| Compound | Space group | Method | Remark | Result |
|---|---|---|---|---|
| NiSO₃·6H₂O | R3, No. 146 | r2SCAN+U+rVV10 | - | width of the fully spin-polarized energy window below the VBM 0.01 eV; opposite-spin conduction band edge above the CBM 0.91 eV |
| Mg₂Be₃(PO₄)₃(OH)·6H₂O | P6₃, No. 173 | r²SCAN | - | formation energy per atom -2.0 eV/atom |
| CaYAg₄ | Cmmm, No. 65 | r²SCAN | - | C11 123 GPa; C12 56.0 GPa; C13 20.6 GPa; C22 105 GPa; C23 57.0 GPa; C33 122 GPa |
| La6CuZn5 | Immm | r²SCAN | - | CIE 1976 lightness 83; a* -4; b* coordinate in CIELAB colour space -1; C* value in CIELAB color space 4 |
| YTi₄Ir₅ | P4/mmm, No. 123 | r²SCAN | - | formation energy per atom -0.9 eV/atom |
| La3Y2Sb3 | P63/mcm | r2SCAN+rVV10 | - | mean atoms-in-molecules (AIM) charge on La 1.11 e; mean atoms-in-molecules (AIM) charge on Y 1.30 e; mean atoms-in-molecules (AIM) charge on Sb -1.89 e |
| Na₂PbUS₄ | P2/m, No. 10 | r²SCAN | - | density of states effective mass for electrons 4.0 mₑ; 300 K effective density of conduction-band states NC 2e+20 cm^-3; spacing of the two lowest conduction bands in the spin channel of the CBM 0.10 eV; hole effective mass 2.7 mₑ; density-of-states mass md* for holes 5.6 mₑ; NV (300 K) 3.3e+20 cm^-3 |
| olivine-type NaErGeO₄ | - | r²SCAN | - | magnitude of the Ge quadrupole coupling constant 29.2 MHz; highest nuclear quadrupole resonance frequency of germanium 4.51 MHz |
| Mg₂Rh₅PdB₂ | P4/mbm, No. 127 | r²SCAN | - | formation energy per atom -0.5 eV/atom |
| La3MgC | Pm-3m | r²SCAN | - | nearest-neighbour La–C distance 2.65 Å; nearest-neighbour La–Mg distance 3.75 Å |
| BiGaO₂S | P4mm, No. 99 | HSE | - | calculated E_gap 2.4 eV |
| C₉H₆N₂O | P1̄, No. 2 | r2SCAN+rVV10 | - | nearest-neighbour C–H distance 1.08 Å; nearest-neighbour C–N distance 1.15 Å; nearest-neighbour C–O distance 1.36 Å; shortest C–C bond length 1.38 Å |
| La2Ge2Bi | P4/mbm | r2SCAN+rVV10 | - | electric field gradient Vzz at La 10.8 ×10²¹ V/m²; EFG asymmetry parameter η at the La site 0.54; magnitude of the La quadrupole coupling constant 53.8 MHz; highest nuclear quadrupole resonance frequency of lanthanum 11.2 MHz; electric field gradient Vzz at Ge -14.2 ×10²¹ V/m²; EFG asymmetry parameter η at the Ge site 0.19 |
| MnSiO3 | Pbcn | r2SCAN+U | - | energy offset ΔE to the next same-spin valence band 0.00 eV |
| CaLaPt₈Ga₂ | P6/mmm, No. 191 | r²SCAN | - | electric field gradient Vzz at Ca 0.52 ×10²¹ V/m²; EFG asymmetry parameter η at the Ca site 0.00; magnitude of the Ca quadrupole coupling constant 0.518 MHz; highest nuclear quadrupole resonance frequency of calcium 0.111 MHz; electric field gradient Vzz at La 12.2 ×10²¹ V/m²; EFG asymmetry parameter η at the La site 0.00 |
| Sc₃Mg₂Al | P4/mmm, No. 123 | r²SCAN | - | interband part of Im ε(ω) at a photon energy of 3 eV 8.4; interband part of Im ε(ω) at a photon energy of 5 eV 8.4 |
| Cu2CoSnSe4 | I-42m | r²SCAN | - | max. atomic-sphere spin moment ms 2.27 Bohr magnetons |
| Fe2NiRh5 | I4/mmm | r²SCAN | - | C11 400 GPa; C12 101 GPa; C13 187 GPa; C33 301 GPa; C44 155 GPa; C66 68.6 GPa |
| CsK3Ag2As2 | Pm | r2SCAN+rVV10 | - | calculated Eg (direct) 1.32 eV |
| Ti₃Co₄Sn | P4/mmm, No. 123 | r²SCAN | - | ρλ product along the least favorable axis 25.0 ×10⁻¹⁶ Ω m²; spin polarization P of the electric current 93 % |
| PtVO4 | I41md | r²SCAN | - | net spin moment 0.0 μB per atom |
| Cu₆Au₃Ga | P2₁/m, No. 11 | r²SCAN | - | Drude plasma frequency 6.43 eV; r.m.s. Fermi speed 8.72 ×10⁵ m/s; figure of merit ρ0λ 11.0 ×10⁻¹⁶ Ω m²; smallest principal plasma frequency 6.20 eV; largest intraband plasma frequency 6.75 eV; best-axis ρλ 9.82 ×10⁻¹⁶ Ω m² |
| Ta2NbB6 | P6/mmm | r²SCAN | - | mean atoms-in-molecules (AIM) charge on Ta 1.54 e; mean atoms-in-molecules (AIM) charge on Nb 1.39 e; mean atoms-in-molecules (AIM) charge on B -0.74 e |
| Zr₂TaGe₂ | P4/mbm, No. 127 | r²SCAN | metallic, and in good metals electrons carry most of the heat | K/G 1.55; P-wave velocity VP 5.62 km/s; shear wave velocity 3.31 km/s; average sound velocity 3.67 km/s; Debye temperature 414 K; glass limit of κ_lat 0.98 W/(m K) |